First-principles data

Al₂Cu (I4/mcm), pair of substitutional ruthenium (replacing copper) and interstitial carbon atoms, θ-phase supercell with 96 lattice sites | RPBE on rescaled r2SCAN geometries (remark: not checked against measurements; only an order of magnitude, with no vibrational entropy) | equilibrium log₁₀[c_pair/(c_1 c_2)] in dilute solution at 100 °C (c_1 and c_2 for unpaired atoms, all concentrations per host atom) 3.0 | equilibrium log₁₀[c_pair/(c_1 c_2)] in dilute solution at 400 °C (c_1 and c_2 for unpaired atoms, all concentrations per host atom) 2.3
Cu (Fm3̄m), Ta_Cu–P_Cu defect pair, 108-atom host supercell | r2SCAN (remark: not checked against measurements; only an order of magnitude, with no vibrational entropy) | equilibrium log₁₀[c_pair/(c_1 c_2)] in dilute solution at 100 °C (c_1 and c_2 for unpaired atoms, all concentrations per host atom) 5.5 | equilibrium log₁₀[c_pair/(c_1 c_2)] in dilute solution at 400 °C (c_1 and c_2 for unpaired atoms, all concentrations per host atom) 3.5
Ru (P6₃/mmc), C-Cl pair, with C interstitial and Cl substituting off-center for Ru,, 96-atom host supercell | RPBE on rescaled r2SCAN geometries (remark: not checked against measurements; may include binding to the vacancy beside Cl; the interaction reaches far, so further shells and periodic images may matter; only an order of magnitude, with no vibrational entropy) | equilibrium log₁₀[c_pair/(c_1 c_2)] in dilute solution at 100 °C (c_1 and c_2 for unpaired atoms, all concentrations per host atom) 6.9 | equilibrium log₁₀[c_pair/(c_1 c_2)] in dilute solution at 400 °C (c_1 and c_2 for unpaired atoms, all concentrations per host atom) 4.1
NiSi (Pnma), germanium–carbon pair, where germanium replaces silicon and carbon is displaced from the center of a vacant nickel site,, structure type: MnP, supercell size: 96 sites | RPBE on rescaled r2SCAN geometries (remark: not checked against measurements; may include binding to the vacancy beside C; only an order of magnitude, with no vibrational entropy) | equilibrium log₁₀[c_pair/(c_1 c_2)] in dilute solution at 100 °C (c_1 and c_2 for unpaired atoms, all concentrations per host atom) 2.6 | equilibrium log₁₀[c_pair/(c_1 c_2)] in dilute solution at 400 °C (c_1 and c_2 for unpaired atoms, all concentrations per host atom) 1.8